First-principles data

With r2SCAN meta-GGA, we obtain for HfSe₂ (hafnium(IV) selenide) (space group P2₁/c, No. 14) a density of 7.987 g/cm³, a mean distance to the nearest neighbour of 2.663 Å, a lattice constant a of 6.389 Å, a lattice constant b of 6.683 Å, a lattice constant c of 6.632 Å and a β of the conventional cell of 98.91 °. As measured, HfSe2 (P-3m1) has a density of 7.46 g/cm³. With r2SCAN meta-GGA, we obtain for CsRbI₂ (space group P4/mmm, No. 123) a density of 4.230 g/cm³, a mean distance to the nearest neighbour of 3.896 Å, a lattice constant a of 4.520 Å, a lattice constant c of 9.074 Å and a mean distance from the I site to its 14 nearest neighbours of 4.179 Å. With r2SCAN meta-GGA, we obtain for LiNa₂SbSeS₃ (space group Cm, No. 8) a density of 3.053 g/cm³, a mean distance to the nearest neighbour of 2.525 Å, a lattice constant a of 6.902 Å, a lattice constant b of 10.47 Å, a lattice constant c of 6.264 Å and a β of the conventional cell of 122.8 °. With HSE06+D3, we obtain for Hf3TeSe2H3I3 (space group Cm) a density of 7.858 g/cm³, a mean distance to the nearest neighbour of 2.450 Å, a lattice constant a of 6.340 Å, a lattice constant b of 10.98 Å, a lattice constant c of 7.606 Å and a β of the conventional cell of 106.0 °. Calculations on Ir₄Bi₄TeSe₃ (space group R3, No. 146) with HSE06 hybrid DFT yield a density of 12.69 g/cm³, a mean distance to the nearest neighbour of 2.611 Å, a lattice constant a of 9.035 Å, a lattice constant c of 10.94 Å and a mean distance from the Bi site to its 4 nearest neighbours of 2.717 Å. With r2SCAN meta-GGA, we obtain for Sn₇Ge₃Pb₂ (space group P3m1, No. 156) a density of 6.113 g/cm³, a mean distance to the nearest neighbour of 2.725 Å, a lattice constant a of 4.531 Å, a lattice constant c of 22.35 Å and a mean distance from Pb to its 4 nearest neighbours of 2.857 Å. With r2SCAN meta-GGA, we obtain for VAu₃ (space group P4/mmm, No. 123) (remark: not the ground state; doubtful) a density of 16.23 g/cm³, a mean distance to the nearest neighbour of 2.769 Å, a lattice constant a of 2.845 Å, a lattice constant c of 8.116 Å and a mean distance from the V site to its 12 nearest neighbours of 2.778 Å. With r2SCAN meta-GGA, we obtain for W₃Ir (space group Pm3̄n, No. 223) a density of 19.88 g/cm³, a mean distance to the nearest neighbour of 2.569 Å, a lattice constant a of 4.990 Å and a mean distance from the W site to its 14 nearest neighbours of 2.899 Å. With r2SCAN meta-GGA, we obtain for HfZr5N2 (space group C2) a density of 7.575 g/cm³, a mean distance to the nearest neighbour of 2.253 Å, a lattice constant a of 9.749 Å, a lattice constant b of 5.666 Å, a lattice constant c of 5.259 Å and a β of the conventional cell of 90.47 °. With r2SCAN meta-GGA, we obtain for Pt₂Pd₂Hg (space group Immm, No. 71) a density of 16.64 g/cm³, a mean distance to the nearest neighbour of 2.731 Å, a lattice constant a of 2.839 Å, a lattice constant b of 4.043 Å, a lattice constant c of 13.97 Å and a mean distance from the Hg site to its 12 nearest neighbours of 2.853 Å. Calculations on Mg₄Se₃O (space group Pm3̄m, No. 221) with r2SCAN meta-GGA yield a density of 4.029 g/cm³, a mean distance to the nearest neighbour of 2.623 Å, a lattice constant a of 5.245 Å, a mean distance from O to its 6 nearest neighbours of 2.623 Å and a mean distance from Se to its 6 nearest neighbours of 2.623 Å. With r2SCAN meta-GGA, we obtain for NbCu₂Al (space group P6₃/mmc, No. 194) a density of 7.225 g/cm³, a mean distance to the nearest neighbour of 2.518 Å, a lattice constant a of 4.088 Å, a lattice constant c of 7.843 Å and a mean distance from the Nb site to its 8 nearest neighbours of 2.670 Å. Calculations on CaNiPb (space group P4/nmm) with r2SCAN meta-GGA yield a density of 7.282 g/cm³, a mean distance to the nearest neighbour of 2.789 Å, a lattice constant a of 4.523 Å, a lattice constant c of 6.821 Å and a mean distance from the Pb site to its 4 nearest neighbours of 2.655 Å. With r2SCAN meta-GGA, we obtain for TiWIr₆ (space group P4/mmm, No. 123) a density of 20.00 g/cm³, a mean distance to the nearest neighbour of 2.717 Å, a lattice constant a of 5.456 Å, a lattice constant c of 3.862 Å and a mean distance from the Ti site to its 12 nearest neighbours of 2.736 Å. With r2SCAN meta-GGA, we obtain for Mg₂HgSn (space group Fm3̄m, No. 225) a density of 6.857 g/cm³, a mean distance to the nearest neighbour of 3.070 Å, a lattice constant a of 7.090 Å and a mean distance from the Sn site to its 8 nearest neighbours of 3.070 Å. With r2SCAN meta-GGA, we obtain for Sc₃HfGa₂C₂ (space group P3m1, No. 156) a density of 5.859 g/cm³, a mean distance to the nearest neighbour of 2.448 Å, a lattice constant a of 3.300 Å, a lattice constant c of 14.33 Å and a mean distance from the Ga site to its 12 nearest neighbours of 3.157 Å. With r2SCAN meta-GGA, we obtain for Ag2Se3Mo3O16 (space group C2) a density of 4.886 g/cm³, a mean distance to the nearest neighbour of 1.783 Å, a lattice constant a of 10.18 Å, a lattice constant b of 11.59 Å, a lattice constant c of 7.313 Å and a β of the conventional cell of 128.3 °. With r2SCAN meta-GGA, we obtain for InGa₃P₂As₂ (space group P3m1, No. 156) a density of 4.873 g/cm³, a mean distance to the nearest neighbour of 2.421 Å, a lattice constant a of 3.989 Å, a lattice constant c of 13.25 Å and a mean distance from the P site to its 4 nearest neighbours of 2.410 Å. Calculations on CeOHI (space group R-3m) with r2SCAN+D3(BJ) yield a density of 6.365 g/cm³, a mean distance to the nearest neighbour of 2.466 Å, a lattice constant a of 3.882 Å, a lattice constant c of 34.07 Å and a mean distance from the Ce site to its 7 nearest neighbours of 2.311 Å. With r2SCAN meta-GGA, we obtain for SnZnS₂ (space group P3̄m1, No. 164) a density of 5.046 g/cm³, a mean distance to the nearest neighbour of 2.663 Å, a lattice constant a of 3.778 Å, a lattice constant c of 6.607 Å and a mean distance from the Zn site to its 12 nearest neighbours of 3.101 Å. With r2SCAN meta-GGA, we obtain for Sc₂Ni₃Rh₃B₄ (space group Cmmm, No. 65) a density of 7.413 g/cm³, a mean distance to the nearest neighbour of 2.248 Å, a lattice constant a of 5.141 Å, a lattice constant b of 8.688 Å, a lattice constant c of 6.198 Å and a mean distance from Rh to its 4 nearest neighbours of 2.140 Å. With DFT (PBEsol), we obtain for Ag₃WO₃F₃ (space group R3, No. 146) a density of 7.205 g/cm³, a mean distance to the nearest neighbour of 2.018 Å, a lattice constant a of 5.953 Å, a lattice constant c of 13.80 Å and a mean distance from the Ag site to its 6 nearest neighbours of 2.528 Å. With r2SCAN+D3(BJ), we obtain for W₅S₆Se₄ (space group Cm, No. 8) a density of 8.287 g/cm³, a mean distance to the nearest neighbour of 2.433 Å, a lattice constant a of 12.89 Å, a lattice constant b of 3.221 Å, a lattice constant c of 14.46 Å and a β of the conventional cell of 107.6 °. With r2SCAN meta-GGA, we obtain for HfSi₂C₃ (space group Pmm2, No. 25) a density of 6.188 g/cm³, a mean distance to the nearest neighbour of 1.943 Å, a lattice constant a of 3.217 Å, a lattice constant b of 9.772 Å, a lattice constant c of 4.621 Å and a mean distance from the Hf site to its 4 nearest neighbours of 2.125 Å. Calculations on Ni₂Ga₂Sn (space group P3̄m1, No. 164) with r2SCAN meta-GGA yield a density of 8.219 g/cm³, a mean distance to the nearest neighbour of 2.408 Å, a lattice constant a of 4.247 Å, a lattice constant c of 4.858 Å and a mean distance from the Sn site to its 6 nearest neighbours of 2.552 Å. Calculations on AgCu₂Al (space group Ama2, No. 40) with r2SCAN meta-GGA yield a density of 7.963 g/cm³, a mean distance to the nearest neighbour of 2.605 Å, a lattice constant a of 4.351 Å, a lattice constant b of 9.386 Å, a lattice constant c of 5.351 Å and a mean distance from the Al site to its 12 nearest neighbours of 2.684 Å. Calculations on Ba₂TlTaO₆ (space group Fm3̄m, No. 225) (-1.6% [001] uniaxial strain) with HSE06 hybrid DFT yield a density of 8.497 g/cm³, a mean distance to the nearest neighbour of 2.192 Å, a shortest distance from O to its first shell of neighbours of 1.966 Å, a longest distance from O to its first shell of neighbours of 2.244 Å and a mean transverse strain of 0.523 %. Calculations on PbZn₂SeTe₂ (space group P3m1, No. 156) with r2SCAN+rVV10 yield a density of 7.507 g/cm³, a mean distance to the nearest neighbour of 2.830 Å, a lattice constant a of 4.094 Å, a lattice constant c of 10.24 Å and a mean distance from the Zn site to its first shell of neighbours of 2.812 Å. Calculations on Ta₂Ti₂MoP₅ (space group P6̄m2, No. 187) with r2SCAN meta-GGA yield a density of 7.601 g/cm³, a mean distance to the nearest neighbour of 2.495 Å, a lattice constant a of 3.313 Å, a lattice constant c of 16.28 Å and a mean distance from the Ti site to its 6 nearest neighbours of 2.520 Å. Calculations on rock-salt ZnO (space group Fm-3m) (+1.5% biaxial strain in the (110) plane) with r2SCAN meta-GGA yield a density of 6.787 g/cm³, a mean distance to the nearest neighbour of 2.142 Å, a shortest distance from O to its first shell of neighbours of 2.142 Å, a longest distance from O to its first shell of neighbours of 2.171 Å and a strain normal to the (110) plane of -1.294 %. Measurements on unstrained ZnO (rock salt, Fm-3m) find a density of 6.91 g/cm³. Calculations on Zn₇S₆Se (space group R3m, No. 160) with r2SCAN meta-GGA yield a density of 4.323 g/cm³, a mean distance to the nearest neighbour of 2.339 Å, a lattice constant a of 3.838 Å, a lattice constant c of 65.84 Å and a mean distance from the Zn site to its 4 nearest neighbours of 2.351 Å. With r2SCAN meta-GGA, we obtain for WMoRu₂ (space group I4/mmm, No. 139) a density of 13.66 g/cm³, a mean distance to the nearest neighbour of 2.734 Å, a lattice constant a of 3.920 Å, a lattice constant c of 7.625 Å and a mean distance from the Ru site to its 12 nearest neighbours of 2.747 Å.